Si₃C [R3m], (11-20)-oriented surface, 16.5 Å film; PET-OMAD-S (machine-learned potential); specific surface energy: 0.8 J m⁻²